{"compound": "B2 NiMn", "system": "(110)-oriented surface, d_slab = 6.1 Å", "method": "PET-OMat-S (machine-learned potential)", "γ_surf [J m-2]": 1.81}
{"compound": "Ti2TaNbNi4Al8", "space_group": "Fmm2", "method": "DFT-r2SCAN", "D(E) averaged from about 0.4 eV below to about 0.4 eV above EF [states/eV per atom]": 0.681}